Computed values

At the r²SCAN-L level, Ba1 K2 Mo2 O8 (#166) shows a calculated band gap of 4.4 eV.

According to sX-LDA, F5 Ge1 In1 (#15) (cell parameters taken from GeBiF5) has a calculated band gap of 4.1 eV.